Q: What does LDA give for 1T-SnSe2 (P-3m1) (remark: doubtful: it relaxed to a cell whose proportions differ from the given one's by over 8%)?
A: The heat of formation is -0.36 eV/atom.
Experiment gives SnSe2 (P-3m1) a formation enthalpy of -124.7 kJ/mol (298 K).

Task: estimate the PBEsol result for YRu2Ga3 (P6/mmm, #191).
Answer: in-plane ρ0 × λ (⊥ c) 13.53 10⁻¹⁶ Ω m², product of resistivity and electron mean free path along the c direction 9.377 10⁻¹⁶ Ω m², Poisson's ratio (Voigt–Reuss–Hill average) 0.321, polycrystalline P-wave velocity 5.174 km/s, shear sound speed (polycrystalline) 2.655 km/s and Debye temperature from elastic wave velocities 346.6 K

Q: What does r2SCAN give for ordered Pd5Zn0.5Cd0.5 (C2/m, #12)?
A: The mean atomic volume is 15.1 Å3/atom.

Q: What does r2SCAN+D4 give for RbLi2BiBr6 (R-3, #148)?
A: The hole effective mass (harmonic mean over directions) is 2.188 m_0.

Q: What does r2SCAN give for CaMgSi2P4 (I-4, #82)?
A: The density ρ is 2.389 g/cm^3, the mean NN distance is 2.354 Å, the a-axis length is 6.257 Å, the lattice constant c is 8.681 Å, the mean nearest-neighbour (NN) distance of magnesium for a coordination number of 4 is 2.646 Å and the mean nearest-neighbour (NN) distance of calcium for a coordination number of 4 is 2.819 Å.

Task: estimate the PET-MAD-S 1.6 (machine-learned potential) result for AgCu2SbTe4 (I-42m).
Answer: mean atomic volume 29.7 Å3/atom

Task: estimate the SevenNet-0+D3(BJ) (machine-learned potential) result for Bi3SbS4Br4 (P1, #1) (+2.4% biaxial strain in (100), no Poisson relaxation).
Answer: total energy per atom referenced to zero strain 5.497 meV/atom and mean in-plane stress σ∥ (positive = tensile) 1.225 GPa

Q: What does PBEsol give for Ta4Nb4Ni3Pd (I4mm, #107) (remark: doubtful: the k-mesh, or the interpolation on it, may be too coarse)?
A: The frequency of the highest optical mode at Γ in the computed cell is 251.8 cm⁻¹.

Task: estimate the LDA result for Y6InBiO2 (Fm-3m, #225).
Answer: electronic density of states near the Fermi level (within about 0.4 eV) 0.777 states/eV per atom

Q: What does HSE06+D3(BJ) give for MoSTe (Cm, #8) (ε_[010] = +3%, uniaxial)?
A: The computed bandgap is 1.02 eV.

Q: What does HSE06 give for NiCu (P-6m2, #187) (in the unit cell of PdCu)?
A: The electronic density of states near the Fermi level (within about 0.2 eV) is 0.413 states/eV per atom, the electron spin polarization in an energy window around EF is -43.71 % and the highest spin moment of any atom is 0.796 μB.

Task: estimate the DD-r2SCANH result for ScInS3 (P21/m, #11).
Answer: computed bandgap 3.07 eV

Q: What does LDA give for NaLi4NBr2 (R-3m, #166) (remark: doubtful: it includes the strain energy of another functional's geometry)?
A: The heat of formation is -1.18 eV/atom.

Task: estimate the PBEsol result for CuIn3P2S2 (P-4m2, #115).
Answer: isotropic shear modulus μ (Hill approximation) 27.91 GPa, isotropic Young's modulus in the Voigt–Reuss–Hill (VRH) scheme 73.89 GPa, C11 119.2 GPa, C12 35.55 GPa, C13 57.73 GPa and C33 89.24 GPa

Q: What does rVV10 give for Pt2Br5ClI2 (Cm)?
A: The mean shortest distance from Cl to any other atom is 2.489 Å and the mean shortest distance from Br to any other atom is 2.552 Å.

Q: What does PBEsol give for TaAu (Cmcm, #63) (in the unit cell of TaPt) (remark: without LO-TO splitting)?
A: The top zone-centre optical mode is 200 cm⁻¹.